DFT results

According to r2SCAN with HSE06's shift, GeO2–SiO2–La2O3–TeO2 glass (60 mol% GeO2, 14.7 mol% SiO2, 5.3 mol% La2O3, 20 mol% TeO2) (remark: a learned potential made the glass) has a theoretical Tauc gap of 4.55 eV and a refractive index (633 nm) of 1.793.
At the r2SCAN with HSE06's shift level, amorphous Ta89Al6Zr5 oxide (remark: a learned potential made the glass) shows a theoretical Tauc gap of 4.69 eV and a refractive index (633 nm) of 2.080.
At the r2SCAN with HSE06's shift level, Si0.71B0.29O1.24N0.41 glass (remark: a learned potential made the glass) shows a theoretical Tauc gap of 5.71 eV and a refractive index (633 nm) of 1.570.
At the r2SCAN with HSE06's shift level, Ge47Sb14Te31Se8 glass (at.%) (remark: a learned potential made the glass; this method failed a lab check: Tauc gap, between like materials) shows a theoretical Tauc gap of 0.315 eV.
According to r2SCAN with HSE06's shift, Ta2O5–Al2O3–Nb2O5 glass (62 mol% Ta2O5, 21 mol% Al2O3, 17 mol% Nb2O5) (remark: a learned potential made the glass) has a theoretical Tauc gap of 4.38 eV and a refractive index (633 nm) of 2.038.
According to r2SCAN with HSE06's shift, As27Te36Se30S7 glass (at.%) (remark: a learned potential made the glass; this method failed a lab check: Tauc gap, between like materials) has a theoretical Tauc gap of 0.997 eV.
At the r2SCAN with HSE06's shift level, SiO2–P2O5–ZrO2 glass (74.4 mol% SiO2, 11.1 mol% P2O5, 14.4 mol% ZrO2) (remark: a learned potential made the glass) shows a theoretical Tauc gap of 6.12 eV and a refractive index (633 nm) of 1.547.
At the r2SCAN with HSE06's shift level, Ge50Sb6Te44 glass (at.%) (remark: a learned potential made the glass; this method failed a lab check: Tauc gap, between like materials) shows a theoretical Tauc gap of 0.240 eV.
At the r2SCAN with HSE06's shift level, amorphous Hf59Sc17Zr15Si9 oxide (remark: a learned potential made the glass) shows a theoretical Tauc gap of 5.51 eV and a refractive index (633 nm) of 2.045.
At the r2SCAN with HSE06's shift level, amorphous Zr50Hf25Y25 oxide (remark: a learned potential made the glass) shows a theoretical Tauc gap of 5.25 eV and a refractive index (633 nm) of 2.124.
At the r2SCAN with HSE06's shift level, SiO2–ZrO2–Al2O3 glass (82.1 mol% SiO2, 12.6 mol% ZrO2, 5.3 mol% Al2O3) (remark: a learned potential made the glass) shows a theoretical Tauc gap of 5.86 eV and a refractive index (633 nm) of 1.546.
According to r2SCAN with HSE06's shift, TiO2–Al2O3 glass (83 mol% TiO2, 17 mol% Al2O3) (remark: a learned potential made the glass) has a theoretical Tauc gap of 4.12 eV and a refractive index (633 nm) of 2.204.
At the r2SCAN with HSE06's shift level, Ta2O5–Ga2O3–BaO glass (62.4 mol% Ta2O5, 21.1 mol% Ga2O3, 16.5 mol% BaO) (remark: a learned potential made the glass) shows a theoretical Tauc gap of 4.77 eV and a refractive index (633 nm) of 1.986.
At the r2SCAN with HSE06's shift level, amorphous Hf64Al22Sc14 oxide (remark: a learned potential made the glass) shows a theoretical Tauc gap of 5.53 eV and a refractive index (633 nm) of 2.033.
According to r2SCAN with HSE06's shift, B2O3–CaO–SiO2 glass (52.7 mol% B2O3, 32.1 mol% CaO, 15.3 mol% SiO2) (remark: a learned potential made the glass) has a theoretical Tauc gap of 7.13 eV and a refractive index (633 nm) of 1.564.
At the r2SCAN with HSE06's shift level, HfO2–Y2O3 glass (81.7 mol% HfO2, 18.3 mol% Y2O3) (remark: a learned potential made the glass) shows a theoretical Tauc gap of 5.52 eV and a refractive index (633 nm) of 2.068.
According to r2SCAN with HSE06's shift, a-La-Hf-O-N (cation ratio La:Hf = 88:12, N/(N+O) = 0.18) (remark: a learned potential made the glass) has a theoretical Tauc gap of 3.20 eV and a refractive index (633 nm) of 2.224.
At the r2SCAN with HSE06's shift level, La2O3–ZrO2–SiO2 glass (39.9 mol% La2O3, 33.6 mol% ZrO2, 26.6 mol% SiO2) (remark: a learned potential made the glass) shows a theoretical Tauc gap of 5.37 eV and a refractive index (633 nm) of 2.009.
According to r2SCAN with HSE06's shift, HfO2–TiO2–Ta2O5 glass (55 mol% HfO2, 39.2 mol% TiO2, 5.8 mol% Ta2O5) (remark: a learned potential made the glass) has a theoretical Tauc gap of 4.24 eV and a refractive index (633 nm) of 2.206.
At the r2SCAN with HSE06's shift level, Si0.59B0.24Zr0.17O0.86N0.68 glass (remark: a learned potential made the glass) shows a theoretical Tauc gap of 3.81 eV and a refractive index (633 nm) of 1.864.
According to r2SCAN with HSE06's shift, Ge29Sb30Te22S19 glass (at.%) (remark: a learned potential made the glass; this method failed a lab check: Tauc gap, between like materials) has a theoretical Tauc gap of 0.585 eV.
According to r2SCAN with HSE06's shift, amorphous Si77Na23 oxide (remark: a learned potential made the glass) has a theoretical Tauc gap of 6.47 eV and a refractive index (633 nm) of 1.465.
According to r2SCAN with HSE06's shift, ZrO2–Y2O3 glass (91.3 mol% ZrO2, 8.7 mol% Y2O3) (remark: a learned potential made the glass) has a theoretical Tauc gap of 5.11 eV and a refractive index (633 nm) of 2.157.
At the r2SCAN with HSE06's shift level, La0.6Hf0.4O0.87N0.55 glass (remark: a learned potential made the glass) shows a theoretical Tauc gap of 3.24 eV and a refractive index (633 nm) of 2.316.
At the r2SCAN with HSE06's shift level, SiO2–B2O3–P2O5 glass (63.9 mol% SiO2, 23.1 mol% B2O3, 12.9 mol% P2O5) (remark: a learned potential made the glass) shows a theoretical Tauc gap of 7.53 eV and a refractive index (633 nm) of 1.471.
At the r2SCAN with HSE06's shift level, Al2O3–SiO2–MgO–K2O glass (19.3 mol% Al2O3, 36 mol% SiO2, 30.7 mol% MgO, 14 mol% K2O) (remark: a learned potential made the glass) shows a theoretical Tauc gap of 5.46 eV and a refractive index (633 nm) of 1.555.
At the r2SCAN with HSE06's shift level, amorphous Nb17W12Te71 oxide (remark: a learned potential made the glass) shows a theoretical Tauc gap of 3.55 eV and a refractive index (633 nm) of 2.208.
At the r2SCAN with HSE06's shift level, Ge36Te64 glass (at.%) (remark: a learned potential made the glass; this method failed a lab check: Tauc gap, between like materials) shows a theoretical Tauc gap of 0.429 eV.
At the r2SCAN with HSE06's shift level, HfO2–Al2O3 glass (79.5 mol% HfO2, 20.5 mol% Al2O3) (remark: a learned potential made the glass) shows a theoretical Tauc gap of 5.65 eV and a refractive index (633 nm) of 1.982.
At the r2SCAN with HSE06's shift level, HfO2–GeO2–Nb2O5 glass (78.3 mol% HfO2, 15.9 mol% GeO2, 5.8 mol% Nb2O5) (remark: a learned potential made the glass) shows a theoretical Tauc gap of 4.64 eV and a refractive index (633 nm) of 2.044.
At the r2SCAN with HSE06's shift level, Ge37As17Se46 glass (at.%) (remark: a learned potential made the glass; this method failed a lab check: Tauc gap, between like materials) shows a theoretical Tauc gap of 1.09 eV.
According to r2SCAN with HSE06's shift, amorphous Al60Hf40 oxide (remark: a learned potential made the glass) has a theoretical Tauc gap of 5.82 eV and a refractive index (633 nm) of 1.875.